Calculations on Zn substituting for Li in LiRhO2 (I41/amd) (1 in 8) with DFT (PBE) (remark: doubtful) yield a net spin moment of the cell of 0.223 μB and a largest spin moment on one atom of 0.129 μB. Calculations on neutral Ga on the Al site in orthorhombic GaAlPN (Pmm2, No. 25) (32-atom supercell, referenced to the pure elements) with RPBE (remark: doubtful: it includes the strain energy of another functional's geometry) yield a defect formation energy of 1.1 eV.